Computed values

a collision-limit estimate on PBE0-D3(BJ) run on gas-phase reaction W(O)Et4 → W(O)Et3 + Et (remark: not checked against measurements) finished: upper bound on log10(k∞/s⁻¹) at 200 °C = 3.1, upper bound on log10(k∞/s⁻¹) at 300 °C = 6.3, upper bound on log10(k∞/s⁻¹) at 400 °C = 8.5
ωB97M-V//r²SCAN+rVV10 run on pyridine adsorbed on Si(110), with one H on each top Si atom, 0.80 intact molecules per nm² (remark: not checked against measurements) finished: adsorption energy, defined as E(adsorbate/surface) − E(surface) − E(free adsorbate) = -0.45 eV
LDA on r²SCAN+rVV10 geometries run on a free-standing (001) film of 6 cation layers cut from polar orthorhombic (Pca21) ZrO2, polar axis c, with 1 × (O replaced by N on the positive face and H⁺ added on the negative face) per 27 Å² cell (remark: not checked against measurements; sensitive to the arrangement of H) finished: difference in vacuum energy level, positively poled face minus negatively poled face = 1.26 eV
ωB97M-V without VV10//ωB97X-D3(BJ) run on gaseous CH2FCN, name: fluoroacetonitrile finished: molecular dipole moment = 3.29 D, static electronic polarizability (αxx + αyy + αzz)/3 = 4.52 Å³